DFT results

a-GaZnO (Ga:Zn = 1:2), Zn atom (bonded to 4 O; 3.15 Å from the defect) at an O vacancy (charge +2; the missing O was bonded to 1 Ga and 2 Zn; nearest metals Zn at 2.3 Å, Zn at 2.6 Å, Ga at 2.9 Å, Zn at 3.1 Å and Zn at 3.1 Å) by LAK on r2SCAN geometries (remark: such values missed their lab check; a learned potential made the glass) -> nuclear quadrupole coupling constant C_Q of ⁶⁷Zn 22.7 MHz
amorphous Ga-Zn oxide (Ga:Zn = 1:5), Zn atom (bonded to 4 O at 1.90 to 2.20 Å), defect-free, quenched sample 7 by LAK on r2SCAN geometries (remark: such values missed their lab check; a learned potential made the glass) -> nuclear quadrupole coupling constant C_Q of ⁶⁷Zn -33.5 MHz
non-crystalline In–Ga–Zn oxide with [In]:[Ga]:[Zn] = 5:1:6, Zn atom (bonded to 3 O; to 4 O without the defect; 1.66 Å from the defect) at an O vacancy (charge 0; the missing O was bonded to 1 In, 1 Ga and 2 Zn; nearest metals Ga at 1.4 Å, Zn at 1.6 Å, Zn at 1.7 Å, In at 2.7 Å and Zn at 3.3 Å) by HSE06 on r2SCAN geometries (remark: such values missed their lab check; a learned potential made the glass) -> nuclear quadrupole coupling constant C_Q of ⁶⁷Zn 14.8 MHz
amorphous In-Ga-Zn oxide (In:Ga:Zn = 3:2:1), Zn atom (bonded to 4 O; to 5 O without the defect; 3.46 Å from the defect) at an O vacancy holding one H (charge -1; as H on metal; the missing O was bonded to 1 In, 1 Ga and 2 Zn; nearest metals Ga at 1.8 Å, Zn at 2.1 Å, In at 2.4 Å, Zn at 2.7 Å and Ga at 3.2 Å) by LAK on r2SCAN geometries (remark: such values missed their lab check; a learned potential made the glass; it may ionize in a larger cell; metals trap two of the electrons, and in HSE06 such forms are almost never as stable as charge +1) -> nuclear quadrupole coupling constant C_Q of ⁶⁷Zn 26.3 MHz
non-crystalline In–Ga–Zn oxide with [In]:[Ga]:[Zn] = 1:3:6, Zn atom (bonded to 4 O; 3.50 Å from the defect) at an O vacancy (charge +2; the missing O was bonded to 1 Ga and 2 Zn; nearest metals Zn at 2.3 Å, Zn at 2.4 Å, Ga at 2.5 Å, Zn at 2.9 Å and Ga at 3.0 Å) by LAK on r2SCAN geometries (remark: such values missed their lab check; a learned potential made the glass) -> nuclear quadrupole coupling constant C_Q of ⁶⁷Zn 28.2 MHz
amorphous In-Ga-Zn oxide (In:Ga:Zn = 2:1:3), Zn atom (bonded to 4 O; 3.26 Å from the defect) at an O vacancy (charge 0; the missing O was bonded to 2 In, 1 Ga and 1 Zn; nearest metals In at 2.3 Å, In at 2.4 Å, Zn at 2.5 Å, Ga at 3.0 Å and Zn at 3.2 Å) by HSE06 on r2SCAN geometries (remark: such values missed their lab check; a learned potential made the glass; the sign means little, as η is near 1) -> nuclear quadrupole coupling constant C_Q of ⁶⁷Zn -29.4 MHz
non-crystalline In–Ga–Zn oxide with [In]:[Ga]:[Zn] = 1:3:2, Zn atom (bonded to 4 O; to 5 O without the defect; 1.95 Å from the defect) at an O vacancy (charge 0; the missing O was bonded to 2 Ga and 1 Zn; nearest metals Ga at 1.5 Å, Ga at 1.5 Å, Zn at 2.0 Å, Ga at 2.9 Å and Zn at 3.5 Å) by r2SCAN (remark: such values missed their lab check; a learned potential made the glass) -> nuclear quadrupole coupling constant C_Q of ⁶⁷Zn 35.8 MHz, electric field gradient asymmetry parameter 0.44
a-GaZnO (Ga:Zn = 1:1), Zn atom (bonded to 4 O at 1.85 to 2.12 Å), undefected host, quenched structure no. 4 by r2SCAN with semicore states (remark: such values missed their lab check; a learned potential made the glass) -> nuclear quadrupole coupling constant C_Q of ⁶⁷Zn 26.8 MHz
a-InZnO (In:Zn = 1:2), Zn atom (with a share of the trapped electrons; neighbours O at 1.99, 2.03 and 2.13 Å; nearest metal Zn at 2.67 Å; 1.44 Å from the defect) at an O vacancy (charge 0; the missing O was bonded to 4 Zn; nearest metals Zn at 1.4 Å, Zn at 1.6 Å, Zn at 1.7 Å, Zn at 2.3 Å and Zn at 3.1 Å) by HSE06 on r2SCAN geometries (remark: such values missed their lab check; a learned potential made the glass; the sign means little, as η is near 1) -> nuclear quadrupole coupling constant C_Q of ⁶⁷Zn 11.2 MHz, electric field gradient asymmetry parameter 0.92
a-InZnO (In:Zn = 1:5), Zn atom (bonded to 4 O; 3.94 Å from the defect) at an O vacancy holding one H (charge -1; as H on metal; the missing O was bonded to 2 In and 2 Zn; nearest metals Zn at 1.8 Å, Zn at 2.0 Å, In at 2.3 Å, In at 2.7 Å and Zn at 3.4 Å) by r2SCAN (remark: such values missed their lab check; a learned potential made the glass; it may ionize in a larger cell; metals trap two of the electrons, and in HSE06 such forms are almost never as stable as charge +1) -> nuclear quadrupole coupling constant C_Q of ⁶⁷Zn -15.2 MHz, electric field gradient asymmetry parameter 0.59
amorphous phase of InGaZnO₄ (270 K/ps quench), Zn atom (bonded to 4 O; 2.53 Å from the defect) at an O vacancy (charge +2; the missing O was bonded to 1 In, 1 Ga and 1 Zn; nearest metals Zn at 1.9 Å, In at 2.2 Å, Zn at 2.5 Å, Ga at 3.1 Å and Zn at 3.4 Å) by HSE06 on r2SCAN geometries (remark: such values missed their lab check; a learned potential made the glass; includes a lasting rearrangement of the glass) -> nuclear quadrupole coupling constant C_Q of ⁶⁷Zn 29.4 MHz
non-crystalline In–Ga–Zn oxide with [In]:[Ga]:[Zn] = 2:3:1, Zn atom (bonded to 4 O at 1.90 to 2.15 Å), undefected host, quenched structure no. 8 by r2SCAN with semicore states (remark: such values missed their lab check; a learned potential made the glass) -> nuclear quadrupole coupling constant C_Q of ⁶⁷Zn 33.1 MHz
amorphous In-Ga-Zn oxide (In:Ga:Zn = 3:1:2), Zn atom (neighbours O at 1.95, 1.95 and 2.03 Å; H at 1.66 Å; nearest metal Ga at 2.90 Å; 1.66 Å from the defect) at an O vacancy holding two H (charge 0; as two H on metals; the missing O was bonded to 1 In and 2 Zn; nearest metals Zn at 2.0 Å, In at 2.0 Å, Zn at 2.3 Å, In at 3.2 Å and Ga at 3.5 Å) by HSE06 on r2SCAN geometries (remark: such values missed their lab check; a learned potential made the glass) -> nuclear quadrupole coupling constant C_Q of ⁶⁷Zn 11.0 MHz, electric field gradient asymmetry parameter 0.70
non-crystalline In–Ga–Zn oxide with [In]:[Ga]:[Zn] = 1:1:4, Zn atom (bonded to 4 O and 1 H; to 4 O without the defect; 1.79 Å from the defect) at an O vacancy with one H 4.2 Å away (charge -1; as H on metal; the missing O was bonded to 1 In and 3 Zn; the metals nearest to the vacant site are Ga at 1.5 Å, In at 1.8 Å, Zn at 2.5 Å, Zn at 2.6 Å and Zn at 3.3 Å) by LAK on r2SCAN geometries (remark: such values missed their lab check; a learned potential made the glass; metals trap two of the electrons, and in HSE06 such forms are almost never as stable as charge +1) -> nuclear quadrupole coupling constant C_Q of ⁶⁷Zn 13.7 MHz
a-InZnO (In:Zn = 5:1), Zn atom (with a share of the trapped electrons; neighbours O at 1.94, 1.96 and 2.06 Å; nearest metal In at 2.65 Å; 4.12 Å from the defect) at interstitial H (charge -1; as a hydroxyl; nearest metals In at 2.5 Å, In at 2.6 Å, In at 2.6 Å, In at 2.8 Å and In at 2.9 Å) by r2SCAN (remark: such values missed their lab check; a learned potential made the glass; it may ionize in a larger cell; metals trap two of the electrons, and in HSE06 such forms are almost never as stable as charge +1) -> nuclear quadrupole coupling constant C_Q of ⁶⁷Zn -17.8 MHz, electric field gradient asymmetry parameter 0.21
amorphous In-Ga-Zn oxide (In:Ga:Zn = 5:1:3), Zn atom (bonded to 5 O; 3.36 Å from the defect) at an O vacancy holding one H (charge +1; as H on metal; the missing O was bonded to 1 In, 1 Ga and 1 Zn; nearest metals Ga at 1.7 Å, Zn at 1.8 Å, In at 2.3 Å, Zn at 3.4 Å and In at 3.5 Å) by HSE06 on r2SCAN geometries (remark: such values missed their lab check; a learned potential made the glass) -> nuclear quadrupole coupling constant C_Q of ⁶⁷Zn 17.3 MHz